## aluminium nitride (AlN), yttrium at the aluminum position complexed with a vacant nitrogen site, charge state +3
r2SCAN results
remark: such values missed their lab check
initial-state contribution to the N 1s XPS binding-energy shift from the pristine crystal, averaged over 3 atoms 2.6 Å from the defect centre: 1.04 eV
initial-state ΔBE(N 1s) vs. defect-free crystal (single atom at r = 2.8 Å from defect center): 1.92 eV
initial-state contribution to the N 1s XPS binding-energy shift from the pristine crystal, averaged over 4 atoms 3.2 Å from the defect centre: 1.92 eV
initial-state contribution to the N 1s XPS binding-energy shift from the pristine crystal, averaged over 2 atoms 3.5 Å from the defect centre: 1.52 eV
initial-state ΔBE(N 1s) vs. defect-free crystal (single atom at r = 5.0 Å from defect center): 2.09 eV